LDA run on trigonal GaZn5 (#164) finished: formation energy from the elements = 0.04 eV per atom
r2SCAN run on monoclinic Hg3MgS5SeZn2 (#8) finished: average electron effective mass = 0.11 m0
PBEsol run on rhombohedral Ca2Ga4O7S (#160) finished: average electron effective mass = 0.28 m0
PBEsol run on tetragonal BeGe2N4Zn (#82), P = 1.5 GPa finished: mean atomic volume = 10.1 Å³/atom
PBEsol run on RbAg2AuS2 (C2/m), -0.8% biaxial strain in the (010) plane finished: lowest ω_opt(Γ) (< 0 if imaginary) = 49.94 cm⁻¹, average high-frequency dielectric constant = 5.764, isotropically averaged refractive index n(λ → ∞) = 2.401
HSE06 run on β-cristobalite O2Si (#122), +1.5% [110]/[001] shear strain finished: calculated energy gap = 7.57 eV; vs expt.: unstrained O2Si (phase not stated): band gap = 9.0 eV (300 K)
r2SCAN run on hexagonal CaF6LiSc (#174) (remark: doubtful) finished: directionally averaged hole effective mass (harmonic mean) = 5.550 m0
HSE06 run on NbRh2Hg (I4/mmm) finished: lowest ω_opt(Γ) (< 0 if imaginary) = 96.20 cm⁻¹
PET-MAD-S 1.6 (machine-learned potential) run on rhombohedral I6In2LaRb (#146) finished: K_0 = 10 GPa
r²SCAN+D3(BJ) run on tetragonal SeTa2 (#129), -0.8% axial strain in the [110] direction finished: DOS within ~0.2 eV of E_F = 0.611 states/eV per atom, strain energy = 1.079 meV per atom, longitudinal stress in uniaxial tension (+) or compression (−) = -2.208 GPa
r2SCAN run on tetragonal CoGaMnW (#139) finished: formation energy from the elements = 0.08 eV per atom
HSE06+D3 run on trigonal CdI6Pb2 (#162) finished: calculated energy gap = 3.17 eV